Simulation summary

- PdIn [Pm-3m], Sn substituting for Pd, 1 in 16: r²SCAN+rVV10 substitutional energy 2.64 eV
- rhombohedral Sc3S2 [R-3m], neutral Ar interstitial, 35-atom supercell: DFT-r2SCAN greatest distance moved by any host atom 0.166 Å
- LaPdIn4 [P21/m], Cd substituting for In (6-fold site), 1 in 16: SG4 N(E) within ~0.4 eV of EF 0.372 states/eV per atom
- tetragonal Pt8Ga [I4/mmm]: r²SCAN+SOC N(E) within ~0.2 eV of EF 0.936 states/eV per atom
- orthorhombic NbVO5 [Pmn21], Mo-on-Nb substitution, 25% Mo doping: r²SCAN+rVV10 calculated E_LUMO − E_HOMO 0.644 eV
- orthorhombic Mg2CdZn2Se5 [Imm2], Sb-on-Se substitution (next to 3 Mg and 1 Zn), 5% Sb doping: DFT-PBEsol total spin magnetic moment of the cell 1 Bohr magnetons, maximum site-projected spin moment 0.258 Bohr magnetons
- rhombohedral lanthanum aluminate, As-on-O substitution, 1 of 24 replaced: SCAN+rVV10 total spin magnetic moment of the cell 1 Bohr magnetons, maximum site-projected spin moment 0.324 Bohr magnetons
- tetragonal MgTi4O8 [I-4m2], neutral vacancy on the O sublattice (3-fold site), 26-atom supercell: DFT-HSE06 (remark: doubtful: a missing or small moment may come from starting with too little spin, or none) N(E) within ~0.4 eV of EF 0.233 states/eV per atom
- Ru2CoNi2Al5 [P4mm], (110) surface, 6.2 Å film: DFT-PBEsol surface energy γ 2.20 J/m^2
- monoclinic Ga5P3As2 [Cm]: DFT-r2SCAN lattice constant a 12.98 Å, cell length b 3.914 Å, c-axis length 9.587 Å
- tetragonal Hf4Mn2Ir4NiPtAl4 [I-42m]: DFT-PBEsol N(E) within ~0.4 eV of EF 0.487 states/eV per atom, maximum phonon frequency at Γ (simulation cell) 320.2 cm^-1, mixing enthalpy with respect to P-4m2 Hf2MnIr2NiAl2 and P-4m2 Hf2MnIr2PtAl2 -0.196 meV per atom
- α-cristobalite germanium dioxide [P41212], (001)-oriented surface, slab thickness = 5.4 Å: r²SCAN+D3(BJ) valence band maximum below the vacuum level 8.37 eV
- Ti6C5, (110) film, around 9 angstroms thick, outermost titanium swapped out for zirconium: DFT-PBEsol average distance from each atom to its closest neighbor 2.058 Å, vertical distance between the top and bottom atoms 8.084 Å, shortest interatomic distance between a substituted site and the remainder of the film 2.079 Å
- tetragonal BaPdAlSi2 [I-4m2], La-on-Ba substitution, 1 of 5 replaced: TM (remark: doubtful: it includes the strain energy of another functional's geometry) substitutional energy -1.36 eV
- triclinic copper antimony disulfide [P-1], Co-on-Cu substitution (2-fold site), 1 of 8 replaced: PBEsol+DMFT largest paramagnetic-state d-shell local moment at long times 0.139 Bohr magnetons, largest equal-time local magnetic moment of any d shell 1.281 Bohr magnetons
- orthorhombic Si2GeO6 [Ima2]: MS2 (remark: doubtful: it includes the strain energy of another functional's geometry) mixing enthalpy with respect to Ibam SiO2 and Ibam GeO2 5.387 meV per atom